Computed values

formula  symmetry  method  lowest optical phonon frequency at Γ from r2SCAN+U (negative if imaginary) [cm^-1]  highest Γ-point phonon frequency without LO-TO splitting (r2SCAN+U) [cm^-1]  lowest phonon frequency at cell-doubling wave vectors (r2SCAN+U, negative if imaginary) [cm^-1]  r2SCAN+U most negative phonon frequency (0 if no imaginary modes) [cm^-1]  maximum phonon frequency (r2SCAN+U) [cm^-1]
Ba3Fe2O6  R-3  harmonic phonons (r²SCAN+U, with PBEsol+U's Born charges)  -83  765  -106  -106  770